Computed values

wurtzite AlN (space group P63mc), Be on Al's site next to Ge on Al's site, charge +1, spin 1/2, about C1 symmetry, nucleus: N with 4 Al at 1.89 to 1.90 Å, 2.88 Å from the atom with the most spin; r2SCAN on HSE06 geometries (remark: in a test radical the isotropic part was over 25% off the all-electron value); isotropic ¹⁴N hyperfine coupling a 4.56 MHz; axial ¹⁴N hyperfine coupling b (A∥ = a + 2b) 2.81 MHz
boron nitride (space group F-43m), B on the N site (B(N)), charge -1, spin 1/2, about C3v symmetry, nucleus: N with 4 B at 1.55 to 1.57 Å, 2.64 Å from the atom with the most spin, mean of 3 alike; PBEsol on HSE06 geometries; isotropic ¹⁴N hyperfine coupling a 3.93 MHz; axial ¹⁴N hyperfine coupling b (A∥ = a + 2b) 1.83 MHz; quadrupole coupling eQVzz/h of ¹⁴N 0.30 MHz; net spin on the atom (in its Voronoi cell) 0.027 electrons
wurtzite gallium mononitride, pair made of Fe incorporated on the Ga sublattice and a native N interstitial (Fe(Ga)–N(i)), charge +2, spin 2, about C1 symmetry, nucleus: N with 1 Fe at 1.93 Å and 3 Ga at 1.96 Å, 1.93 Å from the atom with the most spin; DD-PBE0 on HSE06 geometries (remark: may be spin-contaminated); isotropic ¹⁴N hyperfine coupling a 4.90 MHz; axial ¹⁴N hyperfine coupling b (A∥ = a + 2b) 1.15 MHz; quadrupole coupling eQVzz/h of ¹⁴N -0.69 MHz; net spin on the atom (in its Voronoi cell) 0.194 electrons